First-principles data

VCuCdO4 (Cm, #8) by r2SCAN meta-GGA => mass density 6.019 g/cc, average nearest-neighbour interatomic distance 1.888 Å, lattice parameter along the a axis 11.45 Å, b-axis length 2.948 Å, cell parameter along the c axis 5.319 Å, conventional unit cell angle β 116.7 degrees